{"formula": "LiAgAlBS4", "sg": "I-4, no. 82", "case": "(1 1 0) slab", "xc": "DFT (r2SCAN)", "γ_surf [J/m^2]": 0.50}
{"formula": "CaCdNb2O7", "sg": "Ima2, no. 46", "case": "ion: O, by: vacancy, directions: 1", "xc": "a learned potential (on structures that it relaxed and DFT didn't)", "Em(V_O) along the lowest-barrier path (MLIP) [eV]": 0.92}
{"formula": "LiIrSn2", "sg": "Fm-3m, no. 225", "xc": "optB86b-vdW", "net magnetic moment μ [μB per atom]": 0.00}
{"formula": "Ac4Be3O9", "sg": "R3, no. 146", "xc": "DFT (r2SCAN)", "cell volume per atom [Å³ per atom]": 14.1}
{"formula": "CuBeAl2GeAs3S2", "sg": "C222", "xc": "derived from a search for surface states (r2SCAN)", "semilocal Eg(surface)/Eg(bulk) [%]": 100}
{"formula": "NaWO3", "sg": "Im-3, no. 204", "xc": "DFT (r2SCAN)", "bulk elastic modulus [GPa]": 157}
{"formula": "Li7CuHf4O12", "sg": "P2, no. 3", "xc": "DFT (r2SCAN)", "enthalpy of formation [eV per atom]": -2.85}
{"formula": "Hf5NbC5", "sg": "C2/m, no. 12", "xc": "DFT (r2SCAN)", "cell volume per atom [Å³ per atom]": 13.3}
{"formula": "Lu2Sn2S5", "sg": "P-3m1", "case": "neutral S vacancy", "xc": "HSE06+D3", "total magnetic moment difference (cell with one vacancy minus perfect cell) [Bohr magnetons]": 0.00}
{"formula": "Fe2(TeO3)3", "sg": "Pnma, no. 62", "xc": "hybrid DFT (HSE06)", "calculated direct band gap [eV]": 3.08}
{"formula": "ZrZn2Al", "sg": "P4/mmm, no. 123", "case": "(1 1 3) slab", "xc": "DFT (r2SCAN)", "γ_surf [J/m^2]": 1.87}
{"formula": "CoNi3Si4", "sg": "P21/m", "xc": "DFT (r2SCAN)", "modulus of elasticity in shear [GPa]": 90, "Young's modulus [GPa]": 234}
{"formula": "Mg2CdS3", "sg": "P3m1, no. 156", "case": "(10-11) slab", "xc": "DFT (r2SCAN)", "γ_surf [J/m^2]": 0.47}
{"formula": "KNaBaCu4O8", "sg": "Fmm2, no. 42", "xc": "r2SCAN+U", "enthalpy of formation [eV per atom]": -1.25}
{"formula": "CaUZr22O24N16", "sg": "P1, no. 1", "xc": "r2SCANh", "calculated band gap [eV]": 2.84}
{"formula": "BaZr2TaC2N2", "sg": "R-3m, no. 166", "xc": "DFT (r2SCAN)", "bulk elastic modulus [GPa]": 201}
{"formula": "LuZnAsO", "sg": "P4/nmm, no. 129", "xc": "hybrid DFT (HSE06)", "net magnetic moment μ [μB per atom]": 0.00}
{"formula": "La3SiBr2", "sg": "I4/mmm, no. 139", "xc": "r2SCAN+rVV10", "mass density [g/cc]": 5.77, "E_hull (compound itself excluded from the hull) [meV per atom]": 86, "cohesive energy of the solid [eV per atom]": 4.77, "DOS at EF [per eV per atom]": 0.48}
{"formula": "LuHf2Pt3Sn2Bi", "sg": "I-4m2, no. 119", "case": "(0 0 1) slab", "xc": "DFT (r2SCAN)", "remark": "may be polar", "γ_surf [J/m^2]": 1.38}
{"formula": "Nb2Cu", "sg": "Fmmm, no. 69", "case": "H interstitial", "xc": "DFT (r2SCAN)", "remark": "in a cell of 12 atoms", "H–host binding energy for a single guest atom [eV]": 0.41, "relaxation volume of one H interstitial [Å^3]": 2.6}
{"formula": "Ge5S6", "sg": "F-43m, no. 216", "case": "(1 1 1) slab", "xc": "DFT (r2SCAN)", "remark": "may be polar", "γ_surf [J/m^2]": 0.46}
{"formula": "NbSiBi", "sg": "P4/nmm", "xc": "DFT (r2SCAN)", "cell volume per atom [Å³ per atom]": 19.6}
{"formula": "ThCd3P2Se2", "sg": "R3m, no. 160", "xc": "r2SCAN+rVV10", "mass density [g/cc]": 6.04, "E_hull (compound itself excluded from the hull) [meV per atom]": 70, "cohesive energy of the solid [eV per atom]": 3.65}
{"formula": "LaMoB4", "sg": "Pbam, no. 55", "xc": "hybrid DFT (HSE06)", "calculated band gap [eV]": 0.47}
{"formula": "SrNb2Se4", "sg": "P2_12_12_1, no. 19", "xc": "hybrid DFT (HSE06)", "calculated band gap [eV]": 1.09}
{"formula": "Bi2CuO6", "sg": "I4/m", "xc": "DFT (r2SCAN)", "remark": "the magnetic order is undecided", "net magnetic moment μ [μB per atom]": 0.00}
{"formula": "AlVN2", "sg": "P6_3/mmc, no. 194", "xc": "DFT (r2SCAN)", "net magnetic moment μ [μB per atom]": 0.00}
{"formula": "TiTa4C5", "sg": "I4/m", "xc": "DFT (r2SCAN)", "net magnetic moment μ [μB per atom]": 0.00}
{"formula": "CaZrS3", "sg": "R-3, no. 148", "xc": "r2SCAN+rVV10", "net magnetic moment μ [μB per atom]": 0.00}
{"formula": "BaMg2Bi2", "sg": "I4/mmm, no. 139", "xc": "r2SCAN+rVV10", "enthalpy of formation [eV per atom]": -0.77}
{"formula": "AgSbO3", "sg": "Pmma, no. 51", "xc": "an optimally tuned hybrid with spin-orbit coupling", "calculated band gap [eV]": 2.90, "observed": "AgSbO3 (phase not stated): band gap 2.3 eV"}
{"formula": "Ba2NiPtO6", "sg": "Fm-3m, no. 225", "xc": "r2SCAN+U", "mass density [g/cc]": 7.90, "E_hull (compound itself excluded from the hull) [meV per atom]": 64, "DOS at EF [per eV per atom]": 0.37}